Calculated properties

Calculations on CH$_2$CH$_2$NH$_2$* → CHCH$_2$NH$_2$* + H* on Co/Si-terminated CoSi$_2$(110) with RPBE//rev-vdW-DF2 (remark: not checked against measurements) yield a reaction energy (each species adsorbed separately) of 0.31 eV. Calculations on the reaction Ca-O + NH3 → Ca-NH2 + H-O of one molecule with one Ca-O bond in amorphous CaMgSi2O6 (at one 2.36 Å bond picked as typical, with the attacked Ca bonded to 6 O, and the leaving O to 1 Si, 1 Mg and 1 Ca at angles of 104° and 129° to the bond) with r2SCAN on r2SCAN+rVV10 geometries (remark: the same calculation in r2SCAN+rVV10 missed its lab check on reaction energies; a learned potential made the glass; other bonds change too; the search is unsure in glasses with a metal; the attacked bond doesn't fully break) yield a reaction energy (from the free gas and the empty glass, negative if favourable) of 2.02 eV. With optB88-vdW//rev-vdW-DF2, we obtain for the reaction Ti(N(CH3)2)4* → Ti(CH3NCH2)(N(CH3)2)3* + H* on Si/Ti-terminated Ti5Si3(0001) (remark: this method puts whole depositions too far uphill; the program warned about an electronic state) a reaction energy (each species adsorbed separately) of -1.01 eV. With RPBE//rev-vdW-DF2, we obtain for splitting of SiH$_2$I$_2$* into SiHI$_2$* and H* on Si-terminated RhSi(011) in the MnP structure type, indexed with b < a < c, precovered by 12.6 Si per square nanometre (1.58 nm² cell) (remark: not checked against measurements; the search may have missed a lower arrangement of the layer) a reaction energy (each species adsorbed separately) of -0.81 eV. With ωB97M-V//r2SCAN+rVV10, we obtain for the ligand transfer F* + Al(CH3)3 → CH3* + AlF(CH3)2, which hands CH3 to a top Zr atom (originally bonded to 6 F; already with 1 CH3 in place of as many F) on ZrF$_4$ (β polymorph), (100) surface (1.54 nm² cell) (remark: not checked against measurements; the product has a lower form) a reaction energy (from the separated reactants to the separated products) of 0.88 eV and a desorption energy of the gaseous product of 1.62 eV. With optB88-vdW//rev-vdW-DF2, we obtain for the reaction MoO2(acac)2* → MoO(acac)2* + O* on Mo(321) (acac: acetylacetonate) (remark: this method puts whole depositions too far uphill) a reaction energy (each species adsorbed separately) of -1.26 eV. With optB88-vdW//rev-vdW-DF2, we obtain for the decomposition of surface-bound CH$_3$CH$_2$OH to surface-bound CH$_3$CHOH and H on Ru(0001) with 9.8 coadsorbed O atoms per nm² (1.02 nm² cell) (remark: not checked against measurements) a reaction energy (each species adsorbed separately) of 0.90 eV. With r2SCAN+rVV10//rev-vdW-DF2, we obtain for Si$_3$H$_8$* dissociation to SiH$_3$SiH$_2$SiH$_2$* + H* over I-precovered (5.9 nm⁻²), Si-terminated C54-TiSi$_2$(111) (1.36 nm² cell) (remark: not checked against measurements; it may split as it lands; the surface itself rearranges; an adsorbed state may be short-lived; the layer has a lower arrangement that the search missed) a reaction energy (each species adsorbed separately) of -0.36 eV. With HSE06-D3(BJ)//r2SCAN+rVV10, we obtain for the etch step *AlF + *N + HF(g) + H2O(g) → *AlF-F + *N-H + H2O(g) (HF splitting its H-F bond over AlF and N, with H2O as the proton's relay) on AlN(0001) at 0.75 monolayer F coverage (per outermost Al atom) (at a site with one N that starts bonded to Al at 1.91, Al at 1.93, Al at 1.94 and Al at 1.95 Å, 1.00 nm² cell) (remark: not checked against measurements; other bonds change too; the polar slab has an unscreened field) a reaction energy (from the separated reactants to the separated products, at the best site found) of -1.32 eV. Calculations on the reaction Ti(CH3)Cl3* + AlH3* → Ti(CH3)Cl2* + AlH3Cl* on Al-terminated Al3Ti(110) with RPBE//rev-vdW-DF2 (remark: this method puts whole depositions too far uphill) yield a reaction energy (each species adsorbed separately) of 0.14 eV. Calculations on the elementary step SiBrI* + * → SiI* + Br* on Mo$_5$Si$_3$(110) with Si termination with RPBE//rev-vdW-DF2 (remark: not checked against measurements) yield a reaction energy (each species adsorbed separately) of -0.42 eV. Calculations on the reaction Ni(tmeda)Cl* + AlH(CH3)2Cl* → Ni(tmeda)(CH3)Cl* + AlH(CH3)Cl* on Al-terminated Ni2Al3(10-11) (tmeda: tetramethylethylenediamine) with optB88-vdW//rev-vdW-DF2 (remark: this method puts whole depositions too far uphill; a bond is so stretched that an adsorbate may be little more than its pieces) yield a reaction energy (each species adsorbed separately) of 0.30 eV. With PBE0-D3(BJ) on r2SCAN+rVV10 geometries, we obtain for the reaction Si-O + HF → Si-F + H-O of one molecule with one Si-O bond in La$_2$Si$_2$O$_7$ glass (at one 1.66 Å bond picked as typical, with the attacked Si bonded to 4 O, and the leaving O to 2 Si at an angle of 118° to the bond) (remark: the same calculation in r2SCAN+rVV10 missed its lab check on reaction energies; a learned potential made the glass; other bonds change too; the search is unsure in glasses with a metal; the attacked bond doesn't fully break) a reaction energy (from the free gas and the empty glass, negative if favourable) of 0.70 eV. Calculations on the reaction Si-N + H2 → Si-H + H-N of one molecule with one Si-N bond in amorphous Hf2Si2O5N2 (at one 1.74 Å bond picked as typical, with the attacked Si bonded to 1 O and 3 N, and the leaving N to 2 Si and 1 Hf at angles of 91° and 138° to the bond) with PBE0-D3(BJ) on r2SCAN+rVV10 geometries (remark: the same calculation in r2SCAN+rVV10 missed its lab check on reaction energies; a learned potential made the glass; the search is unsure in glasses with a metal; the attacked bond doesn't fully break) yield a reaction energy (from the free gas and the empty glass, negative if favourable) of 1.05 eV. With HSE06-D3(BJ)//r2SCAN+rVV10, we obtain for the reaction CH2CH(CH3)2* → H* + CH2C(CH3)2(g) (β-hydride elimination; the group's β H atom goes to a surface Ge atom that is two bonds from its site) at the two atoms of one dimer (Ge-CH2CH(CH3)2 and Ge-H) on Ge(001) 2×1 surface without co-adsorbates (2.56 nm² cell) (remark: not checked against measurements) a reaction energy (to the separated products) of 1.96 eV, a reaction energy (to the adsorbed products, before desorption) of 0.92 eV and a desorption energy of the gaseous product of 1.04 eV. With r2SCAN+rVV10//rev-vdW-DF2, we obtain for the reaction Ir(CH2CHCHCH2)(Cp)* + H* → Ir(CH2CHCHCH2)* + CpH* on Ir(100) (remark: this method puts whole depositions too far uphill) a reaction energy (each species adsorbed separately) of -3.86 eV. Calculations on the etch step Cl(g) → Cl (on the site's own Si), with the surface's Si-Si parted (the first reaction of Cl• near the Si-Si chain bond of (*Si)(*SiH)2SiCl) on (110) surface of silicon with one H atop every top-layer Si atom (1.25 nm² cell) with rev-vdW-DF2//r2SCAN+rVV10 (remark: not checked against measurements; without the halogen atom's spin-orbit coupling) yield a reaction energy (from the separated reactants to the product) of -1.70 eV. Calculations on the surface reaction SiF(CH$_3$)$_2$_ads → SiFCH$_3$_ads + CH$_3$_ads over Pt(111) with RPBE//rev-vdW-DF2 (remark: not checked against measurements) yield a reaction energy (each species adsorbed separately) of -0.43 eV. With r2SCAN+rVV10, we obtain for the reaction Ge-S + HBr → Ge-Br + H-S of one molecule with one Ge-S bond in amorphous GeS2 (lowest found in a search over such bonds) (remark: this method missed its lab check on reaction energies; a learned potential made the glass; the attacked bond doesn't fully break) a reaction energy (from the free gas and the empty glass, negative if favourable) of -1.09 eV. With HSE06-D3(BJ)//r2SCAN+rVV10, we obtain for the ligand transfer F* + AlCl3 → Cl* + AlFCl2, which hands Cl to a top Mg atom (originally bonded to 5 F) on MgF$_2$(110) slab (1.58 nm² cell) (remark: not checked against measurements; the ligand ends on another atom) a reaction energy (from the most strongly bound state found to the separated products) of 2.77 eV. With rev-vdW-DF2//r2SCAN+rVV10, we obtain for the ligand transfer F* + AlCl(CH3)2 → Cl* + AlF(CH3)2, which hands Cl to a top Ga atom (originally bonded to 3 F and 2 O; already with 2 Cl in place of as many F) on fluorinated β-Ga$_2$O$_3$(010) with 11.6×10¹⁴ F/cm² (1.37 nm² cell) (remark: not checked against measurements; other bonds change too; the ligand ends on another atom; the surface is metastable, as it has a lower form) a reaction energy (from the most strongly bound state found to the separated products) of 1.85 eV. With RPBE//rev-vdW-DF2, we obtain for the reaction AlH2(acac)* → AlH(acac)* + H* on Al-terminated NiAl(100) (acac: acetylacetonate) (remark: this method puts whole depositions too far uphill; a bond is so stretched that an adsorbate may be little more than its pieces) a reaction energy (each species adsorbed separately) of -0.01 eV. With HSE06-D3(BJ)//r2SCAN+rVV10, we obtain for the etch step (*CH2)SiF(CH3)2 + HF(g) + NH3(g) → *CH3 + NH3(g) + SiF2(CH3)2(g) (HF breaking the last Si-C back bond, with NH3 as the proton's relay) on hydroxylated α-cristobalite SiO$_2$(101) (4.9 OH/nm², single silanols) (1.63 nm² cell) (remark: not checked against measurements) a reaction energy (from the separated reactants to the separated products) of -1.00 eV, a reaction energy (from the separated reactants to the adsorbed products, before desorption) of -2.11 eV and a desorption energy of both gaseous products of 1.11 eV. Calculations on the elementary step Ta(NH$_3$)I* → Ta(NH$_2$)(HI)* on the N termination of ε-TaN(10$\bar{1}$1) with optB88-vdW//rev-vdW-DF2 (remark: this method puts whole depositions too far uphill) yield a reaction energy (each species adsorbed separately) of 1.26 eV.